First-principles data

When CoNi3Ge2Si2 in Pm (+4.5% biaxial strain in the (001) plane, other dimensions held) is calculated with DFT-PBE, the density of states within about 0.2 eV of the Fermi level is 0.337 states/eV per atom.

When AlInAsP in Pmm2, orthorhombic (+2% uniaxial strain along [100], other dimensions held) is calculated with GW (G0W0@PBE), the calculated smallest direct gap is 1.448 eV.

When Zr5C2N3 in R-3m, rhombohedral is calculated with DFT-PBEsol, the volume is 12 Å³ per atom.

When titanium nickel silicide (TiNiSi4) in F222, orthorhombic is calculated with PET-OMat-S (machine-learned potential) (remark: without LO-TO splitting), the highest zone-center phonon is 438 cm⁻¹.